{"formula": "S8Sn2TiW", "sg": "C2/m", "case": "V_Sn (q = 0), supercell of 24 atoms", "xc": "r²SCAN+SOC", "D(E) averaged from about 0.4 eV below to about 0.4 eV above E_F [states/eV per atom]": 0.359}